BH3 adsorbed on Mo(321) precovered with 6.3 Br per nm², 1.11 nm² cell
functional: rev-vdW-DF2
shortest bond from adsorbate B to surface Mo: 2.34 Å
shortest bond from adsorbate H to surface Mo: 1.90 Å
longest B-H bond length within the adsorbate: 1.42 Å

CF2 adsorbed on α-cristobalite SiO2(101) with 4.9 OCH3 per nm², coverage 0.61 per nm², reacted: C2H3F2 (with CH3 from the surface, on O)
functional: rev-vdW-DF2//r²SCAN+rVV10
remark: not checked against measurements; other products may be lower
reactive adsorption energy from the gas (negative if exothermic): -3.49 eV

antimonselite (antimony selenide), palladium substitutional on antimony, at the 4c position, 5 × Se at ⟨d⟩ = 2.84 Å
functional: r²SCAN+rVV10 with HSE06 band edges
highest stable charge: 1 e
lowest stable charge: -3 e

HfZrO4 in Pc, Ga on Hf's site next to N on O's site, polar orthorhombic phase, Hf and Zr in alternate (001) planes, charge +1, at a 3-fold site of O, C1 symmetry
functional: RPBE at r²SCAN's lattice
bond length N-O (at the defect): 1.394 Å

otherwise H-terminated diamond(001)-(2×1) surface, reaction H(g) + SiH2Cl* → SiH2* + HCl(g) (abstraction by a radical) at a surface C atom, neighbouring C site occupied by H, cell area 1.01 nm²
functional: ωB97M-V//r²SCAN+rVV10 with a CCSD(T) cluster correction
remark: r2SCAN+rVV10 missed its lab check on barriers
activation barrier (from the adsorbed state): 0.83 eV
transition-state energy (relative to the separated reactants): 0.85 eV
reverse barrier (from the adsorbed products): 0.69 eV
overall barrier (largest rise from any state to a later one, desorption included): 0.85 eV

non-crystalline In–Ga–Zn oxide with [In]:[Ga]:[Zn] = 1:1:4, Zn atom (bonded to 4 O; to 5 O without the defect; 2.54 Å from the defect) at interstitial H (charge +1; as a hydroxyl; nearest metals Zn at 2.3 Å, Ga at 2.4 Å, Zn at 2.5 Å, Ga at 2.6 Å and Zn at 3.1 Å)
functional: LAK on r²SCAN geometries
remark: such values missed their lab check; a learned potential made the glass; includes a lasting rearrangement of the glass
quadrupole coupling C_Q of ⁶⁷Zn: 19.4 MHz

O at the coincidence interface of Cu(111) with two sheets of 2H-MoS2, one solute atom per 1.04 nm², matched at 19:12 surface cells, rotated by 6.6°, MoS2 strained by -0.2% and -0.2%
functional: r²SCAN+rVV10
remark: not checked against measurements; an idealized interface, with no sites tried inside the MoS2
free-surface segregation energy from an interstitial site in bulk Cu (negative if bound) (solute on the Cu fracture surface): -1.93 eV

monoclinic zirconia in #14, platinum substitutional on zirconium, net magnetization 1 μB (q = -1), 0 μB (q = -2), metastable geometry for q = -1
functional: DD-r²SCAN
remark: one charge is never the lowest (negative U); the host also self-traps holes; such barriers missed their lab check, and real ones can be far lower
Marcus capture barrier (hole capture at charge -2): 0.61 eV

Cl on O's site in a stack of amorphous Al2O3 between Ru(0001) electrodes, 8.4 Å from the electrode's outer plane at interface 1, in the amorphous Al2O3, at a site bonded to 3 Al, 10.5×10¹³ per cm²
functional: hybrid DFT (HSE06)
remark: one site in one model; includes another atom's leaving its site; run without spin
charge state at the electrode's Fermi level: 1 e
number of Bader electrons that the electrode gains from the defect: 0.35
length of the Cl atom's shortest bond, to Al: 2.250 Å
Bader charge of the Cl atom: -0.85 e

aluminum arsenide, carbon–tellurium complex (C_As–Te_As), charge 0, Cs symmetry, local vibrational mode: the highest of 13 found about its light atoms, mainly a stretch of Al-C
functional: PBEsol at r²SCAN's lattice
remark: further local modes may be missing
harmonic wavenumber (64-site cell, one k-point): 634 cm-1

hydroxylated monoclinic HfO2(001), with 7.6 bridging OH per nm², band of the antisymmetric Hf-O stretch of OH bonded to two Hf (mixed with the symmetric Hf-O stretch of OH bonded to two Hf; bend of OH bonded to two Hf; 4 modes per cell), 1.1 nm² cell
functional: r²SCAN+rVV10
remark: less sure, as it couples to atoms that were held
share of the named motion in the band: 53 %

loss of one H atom from adsorbed C2H5 to the Rh(100) surface, leaving CH3CH* and H*
functional: RPBE//rev-vdW-DF2
remark: not checked against measurements
reaction energy (each species adsorbed separately): -0.20 eV

HfO2 with the monoclinic P21/c structure and dual cation substitution by Sc (6.25%) and V (6.25%), cell and ions relaxed to zero stress, single Hf28Sc2V2O64 SQS cell
functional: r²SCAN+rVV10
mean Bader charge of Sc: 2.12 e
mean Bader charge of Hf: 2.72 e
mean Bader charge of V: 2.36 e
mean Bader charge of O: -1.33 e

gas-phase reaction of Al(CH3CH(CH3)O)(CH3)(NH2) with NH3 to form Al(CH3CH(CH3)O)(NH2)2 and CH4
functional: transition-state theory with Eckart tunneling on r²SCAN-D4//ωB97X-D3(BJ)
remark: the same calculation in ωB97M-V missed its lab check on rates
log10 of the rate constant in cm³ molecule⁻¹ s⁻¹ (100 °C, high-pressure limit): -16.2
log10 of the rate constant in cm³ molecule⁻¹ s⁻¹ (200 °C, high-pressure limit): -15.7
log10 of the rate constant in cm³ molecule⁻¹ s⁻¹ (300 °C, high-pressure limit): -15.3
log10 of the rate constant in cm³ molecule⁻¹ s⁻¹ (400 °C, high-pressure limit): -14.9

a-InGaO (In:Ga = 2:1), O atom (bonded to 2 In and 1 Ga; 2.89 Å from the defect) at an O vacancy (charge +2; the missing O was bonded to 3 In and 1 Ga; nearest metals Ga at 1.8 Å, In at 2.1 Å, In at 2.1 Å, In at 2.6 Å and Ga at 3.8 Å)
functional: LAK on r²SCAN geometries
remark: such values missed their lab check; a learned potential made the glass; includes a lasting rearrangement of the glass; the sign means little, as η is near 1
quadrupole coupling C_Q of ¹⁷O: -4.52 MHz

thermal ALD of ZrSi2 on Si-terminated ZrSi2(021) (axes c < a < b) from Zr(CH3)2Cp2, then SiCl4, then H2, doses: 10 Pa for 2 s then 100 Pa for 10 s then 100 Pa for 10 s, with 5 s purges
functional: a mean-field microkinetic model on optB88-vdW//rev-vdW-DF2 (worse than guessing on published processes)
remark: this model missed its lab check; the model has no sink for the precursor's carbon, so any that stays limits growth; some by-products' volatility is assumed; no growth of ZrSi2, with solid SiC favoured; that may be false, as this functional puts deposition too far uphill; not yet steady
net Si growth per cycle (300 °C): -0.0070 atoms/nm²
net Zr growth per cycle (300 °C): 0.00 atoms/nm²

TaSi2 in P6222, dissolved Ga, rich limits set by the pure elements or spontaneous vacancies, ignoring other compounds
functional: PBEsol on r²SCAN geometries
remark: the same calculation in r2SCAN missed its lab check
equilibrium activation energy of diffusion by Si vacancies, from its most stable site (Ta-rich): 2.19 eV
equilibrium activation energy of diffusion by Si vacancies, from its most stable site (Si-rich): 3.06 eV

the transition state of the gas-phase protolysis InCp + CH3SH → In(CH3S) + CpH, singlet path
functional: ωB97X-D3(BJ)
magnitude of the imaginary frequency: 1039 cm-1
total Hirshfeld charge on the first reactant's atoms: 0.00 e

O interstitial near the interface of SiO2 on Si(001) at −1.5% biaxial strain, distance to interface 1 = 1.8 Å, in a-SiO2, CN(Si) = 2 at q = -1, CN(Si) = 2 at q = -2
functional: HISS
remark: one site in one model; shallow levels aren't counted; its rebonding leaves an atom further out short of a bond; the defect moves or rebonds away from this site; a lower state of another sort isn't counted
stable charge across the gap of Si: -1 e

reaction SiH3CH3* → CH3* + SiH3* on Ru/Si-terminated CsCl-type RuSi(110) precovered with 13.4 O per nm², surface cell area 0.97 nm²
functional: harmonic transition-state theory on rev-vdW-DF2
remark: this method missed its lab check on clean surfaces' barriers; the layer has a lower arrangement that the search missed; the surface itself rearranges; counts from the reactant's rearranged layer; the top may be too high, as its layer is in a higher form than the reactant's; may include a further rebuilding of the surface
log10 of the reaction probability per collision from the gas (300 °C, if the layer doesn't block it): -35.7

gallium arsenide, carbon–silicon complex (C_As–Si_Ga), C3v-symmetric defect, net charge 0
functional: RPBE at r²SCAN's lattice
bond length C-Si (at the defect, 64-site cell, one k-point): 1.911 Å

a-GaZnO (Ga:Zn = 1:1), Ga atom (bonded to 4 O at 1.78 to 1.92 Å), defect-free, melt-quenched sample 6
functional: r²SCAN with semicore states
remark: such values missed their lab check; a learned potential made the glass
quadrupole coupling C_Q of ⁷¹Ga: 29.9 MHz

Tc-doped 2H-MoSe2 (P63/mmc) with 4.17% of Mo sites substituted (6.7×10²⁰ cm⁻³), bulk layered host, neutral dopants in periodic supercell geometry, lattice held at undoped r2SCAN+rVV10 values, site sym. mm2, w/o SOC
functional: r²SCAN on r²SCAN+rVV10 geometries
remark: not checked against measurements; another form is close in energy, and other methods may prefer it; other states lie between the host-like edges
calculated gap between the doped cell's filled and empty bands (at the sampled k-points): 0.212 eV

HCOO on Ru(0001) with 5.9 preadsorbed Cl atoms per nm², surface cell area 1.02 nm²
functional: r²SCAN+rVV10//rev-vdW-DF2
remark: the same calculation in rev-vdW-DF2 missed its lab check on clean surfaces
formation energy (against H2O(g), CH4(g) and H2(g)): 0.99 eV
change in adsorption energy from the clean surface (positive if weaker): 0.26 eV